Computed values

| Compound | Symmetry | Theory | Result |
|---|---|---|---|
| zinc zeolitic imidazolate framework with hydrogen in the 2-position and chlorine in the 4,5-positions | - | PBE-D4 | stiffness under even strain 7.46 GPa; static permittivity 2.37; largest sphere that fits 8.24 Å |
| GaP:Zn (N_Zn = 10^17 cm⁻³, T_growth = 900 °C, anion share = 0) | - | r²SCAN | log10 of the holes per cm³ 16.98; acceptor level 0.0431 eV; log10 of the solubility per cm³ 19.31; supersaturation -0.940 eV |
| I-Cu2WS4 | I-42m, No. 121 | r²SCAN+rVV10 | formation energy -0.52 eV/atom |
| BaCaN | P-3m1, No. 164 | vdW-DF3-opt2 | formation energy -0.71 eV/atom |